We ran r2SCAN+rVV10 on triclinic BaAg2GeTe3Se in P1, No. 1 and found that its nearest-neighbour bond length d(Ge–Se) is 2.37 Å, its nearest-neighbour bond length d(Ge–Te) is 2.59 Å, its nearest-neighbour bond length d(Ag–Se) is 2.62 Å, its nearest-neighbour bond length d(Ag–Te) is 2.71 Å and its nearest-neighbour bond length d(Ba–Se) is 3.46 Å.